DFT results

We ran r2SCAN with the gap of HSE06, with independent particles on trigonal Li₂N₂Zr (P3̄m1, no. 164) and found that its optical constant k of the film at 193 nm is 0.88 and its film refractive index at 193 nm is 2.48.

When tetragonal OTeTh (P4/nmm, no. 129) is calculated with r2SCAN+rVV10 with the gap of HSE06, with independent particles, the optical constant k of the film at 193 nm is 1.68 and the film refractive index at 193 nm is 2.13.

We ran r2SCAN with the gap of HSE06, with independent particles on monoclinic Al₂Ga₃In₃Mg₈N₁₆Sr₄ (Cm, no. 8) and found that its optical constant k of the film at 193 nm is 1.07 and its film refractive index at 193 nm is 2.22.

We ran r2SCAN with the gap of HSE06, with independent particles on orthorhombic Ac₂O₇Ti₂ (Pnma, no. 62) and found that its optical constant k of the film at 193 nm is 1.18 and its film refractive index at 193 nm is 2.22.

We ran r2SCAN, with independent particles on tetragonal AsNi₃ (I4̄, no. 82) and found that its optical constant k of the film at 193 nm is 1.77 and its film refractive index at 193 nm is 1.91.

When BiInN2 (Pnma) is calculated with r2SCAN+rVV10 with the gap of HSE06, with independent particles, the optical constant k of the film at 193 nm is 1.67 and the film refractive index at 193 nm is 1.96.

We ran r2SCAN, with independent particles on tetragonal CoMn₅N₄ (P4/mmm, no. 123) and found that its optical constant k of the film at 193 nm is 1.61 and its film refractive index at 193 nm is 1.62.

When Ba3MgNb2O9 (P-3m1) is calculated with r2SCAN with the gap of HSE06, with independent particles, the optical constant k of the film at 193 nm is 1.32 and the film refractive index at 193 nm is 2.43.

When tetragonal MnSe₂Zn (I4̄2d, no. 122) is calculated with r2SCAN with the gap of HSE06, with independent particles, the optical constant k of the film at 193 nm is 1.32 and the film refractive index at 193 nm is 2.17.

We ran r2SCAN+rVV10 with the gap of HSE06, with independent particles on orthorhombic La₅O₆Te₃Y (Imm2, no. 44) and found that its optical constant k of the film at 193 nm is 1.47 and its film refractive index at 193 nm is 2.45.

When monoclinic Se₈Ta₅ (C2/m, no. 12) is calculated with r2SCAN+rVV10, with independent particles, the optical constant k of the film at 193 nm is 2.03, the film refractive index at 193 nm is 2.25 and the thickness for OD 3 at 193 nm is 51 nm.

We ran r2SCAN, with independent particles on tetragonal CuHfSi (I4/mmm, no. 139) and found that its optical constant k of the film at 193 nm is 2.29, its film refractive index at 193 nm is 2.01 and its thickness for OD 3 at 193 nm is 46 nm.